Simulation summary

Hf3Cu [P4/mmm], (110) surface, 11.0 Å film by DFT (PBEsol) → density of states within about 0.2 eV of the Fermi energy 1.214 states/eV per atom
Ru1 Sb2 Y6(10$\bar{1}$0) slab [#189], slab thickness = 21.1 Å by hybrid DFT (HSE06) → density of states within about 0.2 eV of the Fermi energy 0.668 states/eV per atom
Au1 Ge1 La1 Zn2(100) slab [#107], slab thickness = 6.3 Å by AM05 → density of states within about 0.2 eV of the Fermi energy 0.520 states/eV per atom
Mo1 Nb2 W1(110) slab [#123], slab thickness = 9.0 Å by hybrid DFT (HSE06) → density of states within about 0.2 eV of the Fermi energy 0.714 states/eV per atom
Al1 C2 Si1 Ti4 [#187] by N12 → density of states within about 0.2 eV of the Fermi energy 0.407 states/eV per atom
Ag1 Cu2 La8(110) slab [#12], slab thickness = 9.9 Å by DFT (PBEsol) → density of states within about 0.2 eV of the Fermi energy 1.251 states/eV per atom
Ca1 Ge1 Ir2 Si1(100) slab [#107], slab thickness = 6.2 Å by DFT (PBEsol) → density of states within about 0.2 eV of the Fermi energy 0.625 states/eV per atom
Sc4 Zr5(100) slab [#139], slab thickness = 9.5 Å by DFT (PBEsol) → density of states within about 0.2 eV of the Fermi energy 1.442 states/eV per atom
Mo1 Ta3 W1(010) slab [#12], slab thickness = 6.8 Å by hybrid DFT (HSE06) → density of states within about 0.2 eV of the Fermi energy 0.686 states/eV per atom
Ag4 Ca5 Zn1 [#123] by HSEsol → density of states within about 0.2 eV of the Fermi energy 0.626 states/eV per atom
Au2 Pd1 Sn1(100) slab [#119], slab thickness = 4.1 Å by r²SCAN+SOC (remark: doubtful) → density of states within about 0.2 eV of the Fermi energy 0.351 states/eV per atom
Ge1 Pt2 Sn1 [#59] by v2-sregTM → density of states within about 0.2 eV of the Fermi energy 0.360 states/eV per atom
B1 Cu1 Ir1(100) slab [#43], slab thickness = 8.6 Å by DFT (PBEsol) → density of states within about 0.2 eV of the Fermi energy 0.364 states/eV per atom
Au1 In1 [#194] by DFT (PBEsol) → density of states within about 0.2 eV of the Fermi energy 0.458 states/eV per atom, average electron speed at the Fermi level 9.666 10⁵ m/s
B2 Ta2 W1, thin (100)-oriented layer, ~12 Å thick, indexed on the ordered crystal's axes, outermost Ta replaced by Nb by hybrid DFT (HSE06) → density of states within about 0.2 eV of the Fermi energy 0.345 states/eV per atom
Si10 Ta2 W3(100) slab [#12], slab thickness = 12.5 Å by DFT (LDA) → density of states within about 0.2 eV of the Fermi energy 0.391 states/eV per atom
marcasite-type NiSe2 [Pnnm], (100) surface, 9.7 Å film by DFT (LDA) → density of states within about 0.2 eV of the Fermi energy 0.804 states/eV per atom
As1 Y1 Zr1(100) slab [#139], slab thickness = 8.1 Å by DFT (r2SCAN) → density of states within about 0.2 eV of the Fermi energy 0.975 states/eV per atom
Ag3 Cu1 In1(100) slab [#62], slab thickness = 3.5 Å by DFT (PBEsol) → density of states within about 0.2 eV of the Fermi energy 0.466 states/eV per atom
Ge2 Hf3 Si1 Ti3(10$\bar{1}$0) slab [#189], slab thickness = 18.1 Å by optB86b-vdW → density of states within about 0.2 eV of the Fermi energy 0.769 states/eV per atom
Ca6 Ga1 Zn5(010) slab [#65], slab thickness = 22.9 Å by SG4 → density of states within about 0.2 eV of the Fermi energy 0.680 states/eV per atom
Pd4 Si1 [#125] by hybrid DFT (HSE06) → density of states within about 0.2 eV of the Fermi energy 0.322 states/eV per atom
Al3 Co1 Cu2 Sc2 Zr1(010) slab [#38], slab thickness = 22.6 Å by DFT (PBEsol) → density of states within about 0.2 eV of the Fermi energy 0.927 states/eV per atom
Al2 Au1 Ca1 Pt1(100) slab [#129], slab thickness = 4.3 Å by DFT (PBEsol) (remark: doubtful) → density of states within about 0.2 eV of the Fermi energy 0.488 states/eV per atom
YGaGe [P3m1], (11-20) surface, 10.3 Å film by DFT (PBEsol) (remark: doubtful) → density of states within about 0.2 eV of the Fermi energy 0.393 states/eV per atom
MgZr, (001) film, about 10 Å thick ({100} on the underlying cubic axes) by EV93 → density of states within about 0.2 eV of the Fermi energy 1.256 states/eV per atom
Y3Co2Sn3 [C2/m], (010) surface, 4.3 Å film by hybrid DFT (HSE06) → density of states within about 0.2 eV of the Fermi energy 0.612 states/eV per atom
Ga1 La1 Ni1(11$\bar{2}$0) slab [#194], slab thickness = 8.5 Å by HSEsol → density of states within about 0.2 eV of the Fermi energy 0.600 states/eV per atom
Ag1 Ba1 F6(11$\bar{2}$0) slab [#166], slab thickness = 11.3 Å by BLYP → density of states within about 0.2 eV of the Fermi energy 0.517 states/eV per atom
Ir3 Rh2(110) slab [#139], slab thickness = 7.6 Å by OFR2 → density of states within about 0.2 eV of the Fermi energy 1.642 states/eV per atom
In1 Mg3 Zn2, thin (110)-oriented layer, around 9 Å in thickness, indices relative to the ordered structure's axes by hybrid DFT (HSE06) (remark: doubtful) → density of states within about 0.2 eV of the Fermi energy 0.411 states/eV per atom
Ga2 La1 Ni1 Rh1(100) slab [#129], slab thickness = 8.5 Å by DFT (PBEsol) → density of states within about 0.2 eV of the Fermi energy 0.733 states/eV per atom